crystal & case & functional & remark & Mo 3d5/2 BE (vs. E$_F$, one-point calibration to experiment) [eV] & XPS chemical shift of Mo 3d5/2 from the substrate component [eV] \\
\hline
uncovered (110) face of molybdenum & surface Mo atom (bonded to 10 Mo, and to N of the adsorbate; 0.1 Å above the adsorbate-free surface's top heavy atom; one of 4 alike) beside reacted Mo(NtBu)2(NMe2)2 (split into C10H24MoN3 (on Mo) and C2H6N (on Mo)), areal coverage of 0.65 per square nanometer & RPBE ΔSCF on r2SCAN+rVV10 geometries & its lab check passed, but had no case like this; other products may be lower & 227.79 & -0.11 \\